MnCoAl5 (Cmcm)
functional: r2SCAN
volume: 14.1 Å³/atom